Calculated properties

Compound	Space group	Method	Remark	Cs3Na3As2–Rb3Na3As2 mixing energy (R-3m endmembers as reference) [meV per atom]
Cs2RbNa3As2	R-3m	r²SCAN+SOC	doubtful: the cell and its end members may not have kept one structure	16.93